Q: What does mTASK give for Pb2GeO4 in I4/mmm (at 16 GPa)?
A: The directionally averaged hole effective mass (harmonic mean) is 0.599 m_e.

Q: What does TM give for InAg6Ba2 in P-3m1?
A: The volume per atom is 24.0 A^3/atom.

Task: estimate the DFT (r2SCAN) result for Zr2AlNaO6 in Pmm2.
Answer: formation energy per atom -3.11 eV/atom

Task: estimate the DFT (r2SCAN) result for InPbAsSe in R3m.
Answer: electron effective mass m* 0.40 m_e

Q: What does rMS-RPBEl give for BiLuO2 in R-3m (-1.5% uniaxial strain along [0001])?
A: The average DOS within approximately ±0.2 eV of the Fermi level is 0.122 states/eV per atom.

Task: estimate the vdW-DF-cx result for Ag3NO3Se in R3c (remark: doubtful: it includes the strain energy of another functional's geometry).
Answer: formation energy per atom 0.10 eV/atom

Task: estimate the DFT-PBEsol result for TiRb2Br4I2 in C2/m.
Answer: formation energy per atom -1.53 eV/atom

Task: estimate the r2SCAN+D4 result for CH4N2Se in P-421m (+3% biaxial strain in the (001) plane, other dimensions held) (remark: doubtful: the result may have an error that comes from the set-up or the analysis).
Answer: electron effective mass m* 2.04 m_e

Q: What does DFT-PBEsol give for Zn2Fe4HfGe in P4/mmm (remark: doubtful: it relaxed to a cell whose proportions differ from the given one's by over 8%; without LO-TO splitting)?
A: The ω_max(Γ) is 298 cm⁻¹.

Task: estimate the DFT (r2SCAN) result for Al3Co2 in I4/mmm.
Answer: net magnetization 0.23 μ_B/atom

Task: estimate the hybrid DFT (HSE06) result for B2 RuTi.
Answer: calculated band-gap energy 0.00 eV
When it is measured, the band gap is 0 eV (B2, a metal, no gap).

Q: What does SCC-DFTB+LJ (tight binding) give for C9H5N in P-1 (+1.5% biaxial strain in the (010) plane) (remark: doubtful: the cell may not be fully relaxed)?
A: The calculated direct band gap is 3.720 eV.

Q: What does DFT-PBEsol give for PtSnS4 in P-4m2 (+3% uniaxial strain along [001])?
A: The volume per atom is 22.0 A^3/atom.

Task: estimate the BEEF-vdW result for Sr3BaO3 in Imm2 (+1% biaxial strain in the (001) plane, other dimensions held).
Answer: electron effective mass m* 0.30 m_e

Task: estimate the DFT (r2SCAN) result for NbHfSiGe in P21/m.
Answer: calculated band-gap energy 0.00 eV

Q: What does DFT (LDA) give for Ti3Si in Fm-3m (remark: doubtful: the smearing may have much effect on the result)?
A: The net magnetization is 0.17 μ_B/atom.